Relaxed structures from a DFT study of O on S's site in Ge4SeS3 (P-1)

They can include metastable forms and reference structures, such as a clean host or a free molecule. Learned potentials proposed many of the starting structures, and made any amorphous part.

A periodic cell (Ge32OS23Se8), relaxed in r2SCAN+rVV10:
64
Lattice="2.3529 -11.3034 -0.0003 -11.5463 -0.0593 -0.0006 -3.515 2.8268 -10.6645" pbc="T T T"
Ge -12.551 -7.442 -9.449
Ge -6.904 -7.383 -9.427
Ge -8.02 -1.787 -9.424
Ge -2.221 -1.782 -9.419
Ge -11.431 1.008 -9.362
Ge -5.689 0.976 -9.401
Ge -10.284 -4.636 -9.344
Ge -4.555 -4.573 -9.331
S -9.24 -7.866 -9.058
S -3.429 -7.844 -9.142
S -10.39 -2.218 -9.065
S -4.615 -2.18 -9.07
S -13.822 0.581 -9.088
S -8.069 0.634 -9.07
S -12.669 -5.047 -9.045
S -6.937 -4.976 -9.038
Se -6.371 -7.781 -6.951
S -9.774 -5.046 -6.973
S -4.008 -4.978 -6.992
S -10.915 0.609 -7
S -5.146 0.666 -7.04
Se -0.59 -7.802 -6.941
Se -7.512 -2.131 -6.916
Se -1.726 -2.131 -6.918
Ge -9.636 -7.448 -6.665
Ge -3.91 -7.351 -6.665
Ge -7.402 -4.659 -6.652
Ge -1.609 -4.658 -6.662
Ge -10.76 -1.793 -6.689
Ge -5.012 -1.732 -6.678
Ge -8.537 0.992 -6.688
Ge -2.766 0.988 -6.728
Ge -3.99 -9.35 -3.999
Ge -2.059 -6.937 -3.987
Ge -11.059 -3.995 -3.965
Ge -5.308 -3.827 -3.962
Ge -8.738 -1.098 -3.962
Ge -9.937 -9.603 -3.894
Ge -7.757 -6.752 -3.929
Ge -3.006 -1.063 -3.928
Se -5.212 -6.369 -3.755
S -7.585 -9.157 -3.652
O -2.267 -8.753 -3.688
Se -10.966 -6.544 -3.73
S -8.677 -3.529 -3.664
S -2.928 -3.467 -3.671
Se -12.018 -0.825 -3.724
Se -6.205 -0.68 -3.734
S -4.603 -9.138 -1.586
S -8.087 -6.335 -1.561
S -2.333 -6.346 -1.58
S 0.019 -3.566 -1.598
S -5.776 -3.515 -1.589
S -9.159 -0.697 -1.588
S 1.244 -9.185 -1.493
S -3.386 -0.749 -1.52
Ge -6.965 -9.573 -1.298
Ge -10.468 -6.806 -1.253
Ge -8.175 -3.911 -1.311
Ge -2.393 -3.945 -1.31
Ge -11.525 -1.199 -1.252
Ge -5.798 -1.092 -1.26
Ge -4.695 -6.739 -1.248
Ge -0.964 -9.777 -0.679

A periodic cell (Ge32OS23Se8, charge -2), relaxed in r2SCAN+rVV10 with forces of up to 0.12 eV/Å left:
64
Lattice="2.3529 -11.3034 -0.0003 -11.5463 -0.0593 -0.0006 -3.515 2.8268 -10.6645" pbc="T T T"
Ge -8.031 -1.758 -9.479
Ge -2.258 -1.783 -9.46
Ge -6.836 -7.47 -9.425
Ge -1.068 -7.414 -9.408
Ge -10.313 -4.638 -9.36
Ge -4.55 -4.613 -9.43
Ge -5.692 1.02 -9.419
Ge -11.425 1.001 -9.329
S -9.213 -7.879 -9.07
S -3.439 -7.856 -9.098
S -6.937 -5.038 -9.096
S -10.409 -2.208 -9.076
S -4.633 -2.197 -9.12
S -13.829 0.583 -9.095
S -8.053 0.629 -9.13
S -12.694 -5.065 -9.023
S -9.762 -5.049 -7.008
S -4.028 -4.989 -7.048
Se -7.526 -2.163 -6.976
S -10.945 0.631 -6.965
S -5.157 0.634 -7.043
Se -6.327 -7.817 -6.909
Se -0.551 -7.833 -6.903
Se -1.756 -2.15 -6.949
Ge -9.594 -7.454 -6.69
Ge -3.824 -7.385 -6.739
Ge -7.38 -4.688 -6.719
Ge -10.793 -1.772 -6.696
Ge -5.025 -1.758 -6.724
Ge -2.755 0.952 -6.721
Ge -1.655 -4.674 -6.647
Ge -8.495 0.986 -6.568
Ge -4.428 -9.362 -4.081
Ge -11.067 -3.954 -3.988
Ge -5.342 -3.819 -3.989
Ge -8.742 -0.95 -3.974
Ge -2.207 -7.715 -3.931
Ge -7.872 -6.653 -3.947
Ge -3.101 -1.083 -3.944
Ge -10.1 -9.443 -3.844
Se -10.983 -6.425 -3.754
Se -12.13 -0.717 -3.752
Se -6.264 -0.577 -3.768
Se -5.285 -6.326 -3.739
S -2.954 -3.52 -3.73
S -8.707 -3.433 -3.675
S -7.729 -9.044 -3.645
O -1.321 -9.175 -3.195
S -4.782 -9.115 -1.694
S -2.413 -6.45 -1.666
S -8.1 -6.25 -1.56
S -5.8 -3.475 -1.62
S -0.033 -3.528 -1.63
S -3.438 -0.711 -1.594
S -9.262 -0.598 -1.622
S 1.204 -9.12 -1.465
Ge -1.239 -9.5 -1.386
Ge -2.44 -4.023 -1.402
Ge -7.144 -9.479 -1.321
Ge -10.497 -6.737 -1.314
Ge -4.761 -6.727 -1.261
Ge -8.203 -3.832 -1.344
Ge -11.625 -1.145 -1.309
Ge -5.791 -1.052 -1.275

A periodic cell (Ge32OS23Se8, charge -2), relaxed in r2SCAN+rVV10 with forces of up to 0.15 eV/Å left:
64
Lattice="2.3529 -11.3034 -0.0003 -11.5463 -0.0593 -0.0006 -3.515 2.8268 -10.6645" pbc="T T T"
Ge -6.866 -7.43 -9.44
Ge -1.078 -7.409 -9.401
Ge -10.322 -4.657 -9.366
Ge -8.089 -1.776 -9.435
Ge -2.28 -1.797 -9.368
Ge -11.472 1.007 -9.37
Ge -5.75 1.019 -9.43
Ge -4.492 -4.632 -9.302
S -9.246 -7.872 -9.074
S -3.454 -7.845 -9.075
S -13.868 0.579 -9.072
S -12.707 -5.065 -9.043
S -6.901 -5.02 -9.049
S -10.455 -2.233 -9.042
S -4.649 -2.224 -9.019
S -8.127 0.632 -9.04
S -5.188 0.62 -7.07
S -9.784 -5.07 -6.98
S -10.958 0.609 -7
Se -6.372 -7.798 -6.941
Se -0.617 -7.795 -6.88
S -3.987 -5.03 -6.939
Se -7.576 -2.163 -6.937
Se -1.797 -2.123 -6.871
Ge -9.624 -7.459 -6.673
Ge -3.859 -7.442 -6.701
Ge -7.415 -4.687 -6.672
Ge -10.833 -1.788 -6.661
Ge -2.831 0.972 -6.723
Ge -1.609 -4.677 -6.577
Ge -5.078 -1.754 -6.639
Ge -8.589 0.98 -6.636
Ge -2.691 -8.963 -4.059
Ge -7.702 -6.836 -3.97
Ge -8.825 -1.153 -3.998
Ge -2.044 -6.435 -3.916
Ge -11.24 -4.005 -3.924
Ge -5.522 -3.77 -3.904
Ge -10.472 -9.509 -3.836
S -7.54 -9.173 -3.758
Ge -3.299 -0.963 -3.831
Se -6.363 -0.759 -3.8
Se -11.036 -6.498 -3.666
Se -5.217 -6.348 -3.718
S -8.842 -3.553 -3.655
Se -12.284 -0.728 -3.736
S -3.164 -3.353 -3.618
O -1.001 -9.58 -3.255
S -4.207 -9.122 -1.955
S -9.258 -0.665 -1.651
Ge -6.729 -9.52 -1.592
S -8.109 -6.354 -1.576
S -2.361 -6.139 -1.581
S -0.172 -3.453 -1.589
S 1.354 -9.189 -1.461
S -5.947 -3.531 -1.533
S -3.582 -0.705 -1.445
Ge -1.129 -9.562 -1.349
Ge -4.629 -6.857 -1.287
Ge -8.32 -3.946 -1.317
Ge -2.592 -3.753 -1.286
Ge -11.662 -1.075 -1.312
Ge -6.016 -1.049 -1.342
Ge -10.426 -6.854 -1.175

A periodic cell (Ge32OS23Se8), relaxed in HSE06:
64
Lattice="2.3529 -11.3034 -0.0003 -11.5463 -0.0593 -0.0006 -3.515 2.8268 -10.6645" pbc="T T T"
Ge -6.872 -7.405 -9.431
Ge -1.082 -7.416 -9.393
Ge -10.299 -4.655 -9.351
Ge -4.544 -4.604 -9.375
Ge -8.034 -1.765 -9.419
Ge -2.255 -1.776 -9.437
Ge -11.453 1.011 -9.382
Ge -5.707 1.062 -9.379
S -9.24 -7.879 -9.076
S -3.452 -7.834 -9.083
S -6.936 -4.992 -9.064
S -10.398 -2.232 -9.074
S -4.625 -2.187 -9.084
S -13.847 0.588 -9.121
S -8.094 0.658 -9.076
S -12.685 -5.067 -9.049
S -9.771 -5.052 -7.008
S -4.011 -4.997 -7.027
S -10.932 0.608 -7.027
S -5.146 0.644 -7.044
Se -6.375 -7.786 -6.942
Se -0.584 -7.819 -6.905
Se -7.537 -2.135 -6.933
Se -1.753 -2.14 -6.941
Ge -2.767 0.961 -6.772
Ge -9.617 -7.455 -6.713
Ge -3.861 -7.4 -6.724
Ge -7.401 -4.667 -6.704
Ge -1.646 -4.664 -6.698
Ge -10.789 -1.793 -6.72
Ge -5.022 -1.75 -6.728
Ge -8.567 0.994 -6.719
Ge -9.881 -9.582 -4.007
Ge -7.694 -6.772 -3.953
Ge -11.109 -3.926 -3.978
Ge -5.328 -3.857 -3.97
Ge -8.83 -1.101 -3.982
Ge -3.046 -1.114 -4.014
Ge -3.805 -9.41 -3.831
Ge -1.933 -7.063 -3.826
Se -12.072 -0.808 -3.754
S -7.535 -9.176 -3.664
Se -10.977 -6.48 -3.738
Se -5.189 -6.38 -3.724
S -8.728 -3.522 -3.676
S -2.944 -3.505 -3.685
Se -6.293 -0.686 -3.75
O -1.964 -8.965 -3.219
S 1.098 -9.164 -1.675
S -3.488 -0.608 -1.677
S -4.629 -9.154 -1.56
S -8.092 -6.345 -1.601
S -2.341 -6.302 -1.55
S -5.798 -3.516 -1.615
S -0.015 -3.53 -1.617
S -9.223 -0.698 -1.617
Ge -1.331 -9.477 -1.41
Ge -7.02 -9.592 -1.318
Ge -10.457 -6.822 -1.275
Ge -8.192 -3.923 -1.334
Ge -2.412 -3.88 -1.336
Ge -11.591 -1.166 -1.265
Ge -5.833 -1.097 -1.284
Ge -4.709 -6.736 -1.221

A periodic cell (Ge32OS23Se8, charge -1, net moment 1 μB), relaxed in HSE06 with forces of up to 0.16 eV/Å left:
64
Lattice="2.3529 -11.3034 -0.0003 -11.5463 -0.0593 -0.0006 -3.515 2.8268 -10.6645" pbc="T T T"
Ge -6.889 -7.392 -9.483
Ge -1.077 -7.394 -9.405
Ge -10.322 -4.639 -9.353
Ge -4.541 -4.591 -9.368
Ge -8.056 -1.763 -9.423
Ge -2.28 -1.767 -9.416
Ge -11.462 1.023 -9.385
Ge -5.71 1.051 -9.385
S -9.252 -7.864 -9.087
S -3.446 -7.834 -9.083
S -6.938 -4.981 -9.076
S -10.423 -2.218 -9.066
S -4.648 -2.18 -9.06
S -13.851 0.6 -9.099
S -8.096 0.652 -9.062
S -12.704 -5.047 -9.044
Se -6.371 -7.778 -6.98
S -9.78 -5.044 -7.007
S -4.021 -4.986 -7.021
S -10.937 0.621 -7.028
S -5.149 0.646 -7.034
Se -0.597 -7.797 -6.912
Se -7.554 -2.139 -6.933
Se -1.779 -2.108 -6.926
Ge -9.631 -7.441 -6.707
Ge -3.868 -7.385 -6.734
Ge -7.409 -4.671 -6.711
Ge -1.661 -4.638 -6.669
Ge -10.811 -1.777 -6.704
Ge -5.043 -1.742 -6.689
Ge -8.568 1.001 -6.707
Ge -2.773 0.976 -6.749
Ge -7.712 -6.781 -3.973
Ge -2.116 -6.56 -3.975
Ge -11.149 -3.923 -3.968
Ge -5.409 -3.782 -3.957
Ge -8.783 -1.104 -3.979
Ge -9.89 -9.539 -3.949
Ge -3.226 -9.224 -3.891
Ge -3.172 -0.984 -3.854
Se -11.086 -6.446 -3.76
Se -6.295 -0.712 -3.773
S -7.51 -9.171 -3.694
Se -5.225 -6.337 -3.735
S -8.768 -3.528 -3.673
S -3.034 -3.423 -3.678
Se -12.135 -0.761 -3.749
O -1.578 -9.636 -3.21
S -4.485 -9.11 -1.674
S 1.219 -9.171 -1.607
S -8.148 -6.343 -1.623
S -2.387 -6.221 -1.632
S -5.862 -3.547 -1.589
S -0.082 -3.479 -1.619
S -9.208 -0.688 -1.621
S -3.46 -0.791 -1.479
Ge -6.878 -9.565 -1.384
Ge -1.239 -9.629 -1.405
Ge -4.709 -6.752 -1.259
Ge 1.046 -6.778 -1.296
Ge -8.252 -3.929 -1.344
Ge -2.5 -3.802 -1.344
Ge -11.601 -1.115 -1.294
Ge -5.881 -1.117 -1.318

A periodic cell (Ge32OS23Se8, charge -2), relaxed in HSE06:
64
Lattice="2.3529 -11.3034 -0.0003 -11.5463 -0.0593 -0.0006 -3.515 2.8268 -10.6645" pbc="T T T"
Ge -6.862 -7.391 -9.481
Ge -1.06 -7.418 -9.433
Ge -10.292 -4.656 -9.372
Ge -8.064 -1.762 -9.426
Ge -2.272 -1.796 -9.385
Ge -11.443 0.995 -9.39
Ge -5.716 1.044 -9.41
Ge -4.521 -4.596 -9.341
S -9.222 -7.887 -9.093
S -3.432 -7.835 -9.081
S -12.677 -5.076 -9.11
S -13.835 0.573 -9.1
S -8.097 0.65 -9.054
S -6.918 -4.985 -9.05
S -10.424 -2.239 -9.048
S -4.642 -2.19 -9.019
S -5.143 0.641 -7.054
Se -6.347 -7.79 -6.979
S -9.768 -5.074 -7.008
S -3.969 -4.997 -7.001
S -10.92 0.597 -7.024
Se -0.583 -7.809 -6.925
Se -7.558 -2.147 -6.925
Se -1.771 -2.131 -6.901
Ge -2.771 0.958 -6.754
Ge -9.611 -7.462 -6.706
Ge -3.841 -7.396 -6.725
Ge -7.402 -4.681 -6.683
Ge -1.594 -4.672 -6.682
Ge -10.798 -1.8 -6.678
Ge -5.05 -1.736 -6.654
Ge -8.547 0.985 -6.686
Ge -3.009 -8.944 -3.993
Ge -7.7 -6.78 -3.961
Ge -11.438 -4.16 -3.974
Ge -8.801 -1.194 -3.987
Ge -9.858 -9.577 -3.936
Ge -2.033 -6.369 -3.918
Ge -5.533 -3.686 -3.922
Ge -3.278 -0.871 -3.821
Se -12.177 -0.802 -3.76
Se -6.331 -0.702 -3.783
S -7.473 -9.184 -3.715
Se -11.008 -6.603 -3.721
Se -5.226 -6.28 -3.742
S -8.855 -3.569 -3.691
S -3.183 -3.296 -3.623
O -1.439 -9.623 -3.279
S -4.409 -9.067 -1.754
S 1.306 -9.247 -1.582
S -8.111 -6.349 -1.608
S -2.421 -6.12 -1.588
S -5.937 -3.512 -1.551
S -0.202 -3.526 -1.634
S -9.22 -0.715 -1.635
Ge -1.204 -9.549 -1.464
Ge -6.805 -9.577 -1.433
Ge -8.331 -3.915 -1.393
S -3.53 -0.696 -1.447
Ge -10.428 -6.922 -1.255
Ge -4.721 -6.74 -1.287
Ge -2.617 -3.736 -1.31
Ge -11.626 -1.154 -1.331
Ge -5.96 -1.06 -1.341

A periodic cell (Ge32OS23Se8, charge +2), relaxed in HSE06 with forces of up to 0.21 eV/Å left:
64
Lattice="2.3529 -11.3034 -0.0003 -11.5463 -0.0593 -0.0006 -3.515 2.8268 -10.6645" pbc="T T T"
Ge -8.095 -1.733 -9.45
Ge -2.294 -1.736 -9.486
Ge -12.516 -7.45 -9.385
Ge -6.961 -7.367 -9.428
Ge -11.474 1.04 -9.376
Ge -5.744 1.006 -9.384
Ge -10.288 -4.614 -9.327
Ge -4.603 -4.573 -9.314
S -9.304 -7.838 -9.063
S -3.399 -7.846 -9.109
S -6.956 -4.949 -9.051
S -10.447 -2.189 -9.07
S -4.663 -2.184 -9.149
S -13.888 0.603 -9.126
S -8.13 0.697 -9.119
S -12.672 -5.056 -9.016
S -5.194 0.662 -7.079
Se -6.429 -7.738 -6.953
S -9.788 -5.027 -6.983
S -4.023 -4.983 -7.024
Se -7.58 -2.09 -6.962
S -10.982 0.642 -7.029
Se -0.614 -7.825 -6.891
Se -1.757 -2.159 -6.925
Ge -5.089 -1.723 -6.768
Ge -2.82 0.967 -6.797
Ge -9.639 -7.432 -6.682
Ge -3.95 -7.358 -6.701
Ge -1.634 -4.686 -6.694
Ge -7.432 -4.62 -6.671
Ge -10.772 -1.748 -6.712
Ge -8.616 1.024 -6.747
Ge -2.837 -1.367 -4.42
Ge -7.756 -6.752 -3.971
Ge -2.057 -6.457 -3.973
Ge -11.063 -3.857 -3.988
Ge -5.276 -3.898 -4.015
Ge -8.927 -1.009 -4.038
Ge -9.983 -9.557 -3.843
Se -11.074 -6.407 -3.768
Se -6.398 -0.61 -3.846
Se -5.231 -6.413 -3.741
S -2.827 -3.724 -3.737
S -8.704 -3.426 -3.728
Se -12.044 -0.799 -3.747
Ge -3.302 -9.541 -3.56
S -7.616 -9.147 -3.642
O -1.656 -10.214 -2.782
S -3.696 -0.348 -1.991
S -5.768 -3.453 -1.68
S -2.325 -6.385 -1.591
S -8.138 -6.258 -1.629
S 0.061 -3.549 -1.586
S -9.254 -0.666 -1.636
S -4.574 -9.158 -1.547
S 1.274 -9.089 -1.433
Ge -8.189 -3.845 -1.392
Ge -6.001 -1.069 -1.368
Ge -7.002 -9.567 -1.318
Ge -10.484 -6.716 -1.273
Ge -2.326 -3.969 -1.312
Ge -4.712 -6.76 -1.245
Ge -11.583 -1.182 -1.234
Ge -0.899 -9.62 -0.543

A periodic cell (Ge32OS23Se8, charge +1, net moment 1 μB), relaxed in HSE06 with forces of up to 0.29 eV/Å left:
64
Lattice="2.3529 -11.3034 -0.0003 -11.5463 -0.0593 -0.0006 -3.515 2.8268 -10.6645" pbc="T T T"
Ge -8.075 -1.747 -9.454
Ge -12.519 -7.412 -9.416
Ge -6.934 -7.38 -9.422
Ge -2.271 -1.745 -9.445
Ge -11.461 1.027 -9.378
Ge -5.699 0.98 -9.359
Ge -10.302 -4.608 -9.348
Ge -4.597 -4.559 -9.306
S -9.277 -7.848 -9.065
S -3.395 -7.845 -9.117
S -10.431 -2.189 -9.074
S -4.65 -2.184 -9.096
S -13.87 0.608 -9.137
S -8.091 0.684 -9.11
S -12.679 -5.028 -9.025
S -6.949 -4.957 -9.048
S -9.782 -5.029 -6.996
S -4.016 -4.98 -7.023
Se -7.567 -2.101 -6.957
S -10.947 0.634 -7.032
S -5.158 0.664 -7.034
Se -6.401 -7.751 -6.949
Se -0.61 -7.803 -6.918
Se -1.764 -2.129 -6.929
Ge -2.772 0.981 -6.8
Ge -9.645 -7.422 -6.683
Ge -3.918 -7.346 -6.694
Ge -1.625 -4.669 -6.654
Ge -7.428 -4.633 -6.67
Ge -10.785 -1.761 -6.707
Ge -5.067 -1.728 -6.713
Ge -8.585 1.009 -6.743
Ge -2.952 -1.239 -4.313
Ge -7.727 -6.751 -3.961
Ge -11.109 -3.957 -3.985
Ge -5.356 -3.843 -3.996
Ge -8.912 -1.092 -4.036
Ge -2.024 -6.795 -3.896
Ge -9.976 -9.543 -3.843
S -2.933 -3.555 -3.761
Se -12.084 -0.789 -3.76
Se -6.419 -0.726 -3.821
Ge -3.317 -9.504 -3.696
Se -11.022 -6.482 -3.739
Se -5.199 -6.379 -3.746
S -8.75 -3.5 -3.713
S -7.607 -9.148 -3.648
O -1.699 -10.15 -2.819
S -3.731 -0.292 -2.042
S -9.257 -0.691 -1.65
S -4.543 -9.138 -1.616
S -8.098 -6.292 -1.605
S -2.352 -6.234 -1.59
S -5.797 -3.489 -1.632
S -0.014 -3.527 -1.617
S 1.293 -9.105 -1.422
Ge -8.207 -3.886 -1.372
Ge -2.425 -3.828 -1.399
Ge -6.035 -1.086 -1.375
Ge -6.952 -9.576 -1.343
Ge -10.449 -6.734 -1.257
Ge -4.697 -6.737 -1.263
Ge -11.606 -1.174 -1.279
Ge -0.89 -9.586 -0.554

A periodic cell (Ge32OS23Se8), relaxed in DD-RSH-CAM with forces of up to 0.18 eV/Å left:
64
Lattice="2.3529 -11.3034 -0.0003 -11.5463 -0.0593 -0.0006 -3.515 2.8268 -10.6645" pbc="T T T"
Ge -6.873 -7.405 -9.441
Ge -1.083 -7.417 -9.399
Ge -10.297 -4.657 -9.357
Ge -4.543 -4.607 -9.381
Ge -8.036 -1.765 -9.428
Ge -2.257 -1.777 -9.446
Ge -11.451 1.009 -9.388
Ge -5.706 1.061 -9.385
S -9.243 -7.879 -9.079
S -3.456 -7.833 -9.088
S -12.686 -5.066 -9.052
S -6.938 -4.99 -9.069
S -10.402 -2.232 -9.077
S -4.628 -2.187 -9.087
S -13.848 0.589 -9.127
S -8.096 0.66 -9.081
S -9.771 -5.053 -7.008
S -4.012 -4.998 -7.027
S -10.931 0.607 -7.025
S -5.145 0.645 -7.043
Se -6.377 -7.783 -6.942
Se -0.586 -7.818 -6.901
Se -7.539 -2.132 -6.933
Se -1.755 -2.137 -6.941
Ge -2.764 0.958 -6.77
Ge -9.614 -7.458 -6.708
Ge -3.857 -7.403 -6.72
Ge -7.4 -4.668 -6.701
Ge -1.646 -4.665 -6.695
Ge -10.786 -1.795 -6.715
Ge -5.019 -1.751 -6.723
Ge -8.565 0.994 -6.716
Ge -9.883 -9.58 -4.01
Ge -7.696 -6.77 -3.958
Ge -11.111 -3.924 -3.982
Ge -5.329 -3.856 -3.972
Ge -8.832 -1.098 -3.988
Ge -3.048 -1.112 -4.019
Ge -3.799 -9.41 -3.828
Ge -1.932 -7.069 -3.825
Se -12.069 -0.811 -3.753
Se -6.291 -0.688 -3.751
S -7.535 -9.175 -3.664
Se -10.975 -6.483 -3.739
Se -5.186 -6.384 -3.724
S -8.729 -3.521 -3.677
S -2.945 -3.505 -3.687
O -1.97 -8.959 -3.214
S 1.098 -9.167 -1.671
S -3.484 -0.605 -1.674
S -4.628 -9.156 -1.554
S -8.089 -6.345 -1.598
S -5.797 -3.516 -1.61
S -0.014 -3.533 -1.613
S -9.219 -0.697 -1.615
S -2.338 -6.302 -1.545
Ge -1.335 -9.473 -1.415
Ge -7.022 -9.59 -1.313
Ge -10.456 -6.823 -1.267
Ge -8.194 -3.921 -1.329
Ge -2.414 -3.878 -1.331
Ge -11.589 -1.166 -1.256
Ge -5.83 -1.096 -1.275
Ge -4.707 -6.735 -1.212

A periodic cell (Ge32OS23Se8, charge -1, net moment 1 μB), relaxed in DD-RSH-CAM with forces of up to 0.16 eV/Å left:
64
Lattice="2.3529 -11.3034 -0.0003 -11.5463 -0.0593 -0.0006 -3.515 2.8268 -10.6645" pbc="T T T"
Ge -6.892 -7.391 -9.495
Ge -1.081 -7.393 -9.415
Ge -10.321 -4.641 -9.358
Ge -4.54 -4.592 -9.375
Ge -8.059 -1.763 -9.432
Ge -2.283 -1.767 -9.426
Ge -11.461 1.021 -9.392
Ge -5.709 1.051 -9.39
S -9.256 -7.864 -9.091
S -3.451 -7.833 -9.087
S -12.707 -5.045 -9.05
S -6.94 -4.978 -9.083
S -10.427 -2.218 -9.069
S -4.653 -2.178 -9.062
S -13.852 0.601 -9.109
S -8.098 0.653 -9.069
Se -6.373 -7.774 -6.98
S -9.78 -5.043 -7.005
S -4.022 -4.984 -7.021
S -10.937 0.622 -7.027
S -5.148 0.648 -7.032
Se -0.601 -7.795 -6.913
Se -7.559 -2.136 -6.932
Se -1.784 -2.104 -6.924
Ge -2.77 0.974 -6.752
Ge -9.631 -7.441 -6.702
Ge -3.866 -7.384 -6.729
Ge -7.407 -4.673 -6.71
Ge -1.661 -4.638 -6.666
Ge -10.81 -1.776 -6.699
Ge -5.043 -1.742 -6.684
Ge -8.567 1 -6.706
Ge -9.895 -9.54 -3.952
Ge -7.71 -6.781 -3.979
Ge -2.115 -6.555 -3.982
Ge -11.151 -3.922 -3.971
Ge -5.41 -3.777 -3.96
Ge -8.784 -1.102 -3.986
Ge -3.211 -9.229 -3.878
Ge -3.174 -0.984 -3.857
Se -11.083 -6.449 -3.763
Se -6.289 -0.706 -3.774
S -7.514 -9.173 -3.696
Se -5.217 -6.338 -3.733
S -8.768 -3.526 -3.674
S -3.033 -3.423 -3.682
Se -12.133 -0.765 -3.748
O -1.585 -9.642 -3.194
S -4.481 -9.114 -1.667
S 1.214 -9.174 -1.604
S -8.145 -6.343 -1.62
S -2.382 -6.219 -1.632
S -5.859 -3.549 -1.583
S -0.079 -3.483 -1.613
S -9.203 -0.69 -1.618
S -3.458 -0.791 -1.475
Ge -6.88 -9.566 -1.379
Ge -1.245 -9.632 -1.409
Ge 1.048 -6.779 -1.287
Ge -8.253 -3.928 -1.337
Ge -2.5 -3.8 -1.338
Ge -11.597 -1.118 -1.284
Ge -5.879 -1.118 -1.308
Ge -4.705 -6.753 -1.249

A periodic cell (Ge32OS23Se8, charge -2), relaxed in DD-RSH-CAM with forces of up to 0.16 eV/Å left:
64
Lattice="2.3529 -11.3034 -0.0003 -11.5463 -0.0593 -0.0006 -3.515 2.8268 -10.6645" pbc="T T T"
Ge -6.864 -7.391 -9.49
Ge -1.064 -7.418 -9.443
Ge -10.29 -4.658 -9.376
Ge -8.067 -1.762 -9.434
Ge -2.275 -1.797 -9.393
Ge -11.441 0.993 -9.396
Ge -5.715 1.044 -9.414
Ge -4.52 -4.598 -9.346
S -9.226 -7.888 -9.097
S -3.437 -7.834 -9.084
S -12.679 -5.074 -9.118
S -6.919 -4.982 -9.057
S -10.428 -2.24 -9.051
S -13.836 0.573 -9.11
S -8.099 0.651 -9.06
S -4.647 -2.189 -9.022
S -5.141 0.642 -7.051
Se -6.349 -7.787 -6.978
S -9.768 -5.075 -7.005
S -3.967 -4.995 -6.999
S -10.92 0.597 -7.022
Se -0.587 -7.807 -6.926
Se -7.564 -2.145 -6.923
Se -1.776 -2.128 -6.9
Ge -2.765 0.955 -6.754
Ge -9.61 -7.463 -6.702
Ge -3.837 -7.396 -6.719
Ge -7.398 -4.684 -6.682
Ge -1.589 -4.671 -6.681
Ge -10.797 -1.802 -6.673
Ge -8.545 0.983 -6.685
Ge -5.05 -1.737 -6.649
Ge -3.007 -8.965 -3.984
Ge -7.7 -6.779 -3.966
Ge -11.437 -4.147 -3.978
Ge -8.804 -1.192 -3.993
Ge -9.863 -9.576 -3.942
Ge -2.028 -6.363 -3.918
Ge -5.535 -3.68 -3.926
Ge -3.279 -0.866 -3.824
Se -12.174 -0.805 -3.758
Se -6.324 -0.698 -3.783
S -7.476 -9.184 -3.717
Se -11.002 -6.597 -3.726
Se -5.219 -6.282 -3.743
S -8.855 -3.569 -3.692
S -3.182 -3.294 -3.629
O -1.451 -9.629 -3.269
S -4.408 -9.075 -1.745
S 1.298 -9.249 -1.582
S -8.108 -6.349 -1.605
S -2.416 -6.12 -1.583
S -0.2 -3.525 -1.627
S -9.215 -0.718 -1.631
Ge -1.21 -9.551 -1.469
S -5.934 -3.514 -1.545
Ge -6.81 -9.581 -1.427
Ge -8.33 -3.914 -1.386
S -3.53 -0.696 -1.444
Ge -4.718 -6.742 -1.28
Ge -2.617 -3.733 -1.307
Ge -11.623 -1.152 -1.32
Ge -5.959 -1.062 -1.33
Ge -10.428 -6.921 -1.245

A periodic cell (Ge32OS23Se8, charge +2), relaxed in DD-RSH-CAM with forces of up to 0.15 eV/Å left:
64
Lattice="2.3529 -11.3034 -0.0003 -11.5463 -0.0593 -0.0006 -3.515 2.8268 -10.6645" pbc="T T T"
Ge -8.099 -1.733 -9.464
Ge -2.297 -1.738 -9.496
Ge -12.527 -7.439 -9.405
Ge -6.964 -7.368 -9.439
Ge -11.478 1.037 -9.381
Ge -5.747 0.999 -9.397
Ge -10.298 -4.608 -9.331
Ge -4.605 -4.568 -9.321
S -9.309 -7.836 -9.058
S -3.412 -7.848 -9.108
S -6.963 -4.946 -9.057
S -10.451 -2.186 -9.072
S -4.671 -2.179 -9.145
S -13.896 0.603 -9.13
S -8.135 0.702 -9.126
S -12.683 -5.049 -9.016
S -5.202 0.662 -7.084
Se -6.436 -7.733 -6.953
S -9.788 -5.029 -6.983
S -4.034 -4.983 -7.025
Se -7.582 -2.081 -6.963
S -10.979 0.642 -7.025
Se -0.626 -7.822 -6.898
Se -1.765 -2.154 -6.925
Ge -5.088 -1.722 -6.757
Ge -2.826 0.966 -6.794
Ge -9.649 -7.432 -6.669
Ge -3.954 -7.359 -6.686
Ge -1.645 -4.684 -6.685
Ge -7.431 -4.62 -6.669
Ge -10.774 -1.749 -6.703
Ge -8.614 1.024 -6.743
Ge -2.848 -1.363 -4.43
Ge -7.744 -6.751 -3.978
Ge -2.043 -6.486 -3.995
Ge -11.054 -3.864 -3.987
Ge -5.276 -3.895 -4.012
Ge -8.929 -1.01 -4.043
Ge -9.979 -9.556 -3.852
Se -11.059 -6.421 -3.771
Se -6.396 -0.613 -3.848
Se -5.215 -6.423 -3.738
S -2.824 -3.721 -3.743
S -8.699 -3.424 -3.723
Se -12.05 -0.804 -3.744
Ge -3.276 -9.541 -3.566
S -7.609 -9.148 -3.638
O -1.672 -10.219 -2.789
S -3.697 -0.317 -2.001
S -5.756 -3.458 -1.667
S -2.315 -6.38 -1.6
S -8.131 -6.264 -1.628
S 0.058 -3.549 -1.587
S -9.258 -0.671 -1.634
S -4.553 -9.165 -1.545
S 1.281 -9.087 -1.432
Ge -8.179 -3.851 -1.38
Ge -5.989 -1.065 -1.354
Ge -6.989 -9.57 -1.309
Ge -10.481 -6.718 -1.263
Ge -2.331 -3.962 -1.314
Ge -4.697 -6.764 -1.229
Ge -11.593 -1.181 -1.226
Ge -0.888 -9.626 -0.509
